compound; symmetry; theory; result
Ba3In9Bi2; Immm; r2SCAN; "nearest-neighbour In–In distance 2.89 angstrom; shortest In–Bi bond length 3.15 angstrom; shortest Ba–In bond length 3.64 angstrom"
Zr3Cu4Si4; Immm; r2SCAN; "shortest Cu–Si bond length 2.34 angstrom; shortest Zr–Si bond length 2.78 angstrom"
LiMnInI4; P2_1/m; r2SCAN+U+rVV10; "shortest Mn–I bond length 2.69 angstrom; shortest Li–I bond length 2.76 angstrom; shortest In–I bond length 3.51 angstrom"
C9H20Br5N; I-4; r2SCAN+rVV10; "shortest C–H bond length 1.09 angstrom; shortest C–N bond length 1.52 angstrom; shortest C–Br bond length 1.97 angstrom; shortest H–Br bond length 2.99 angstrom"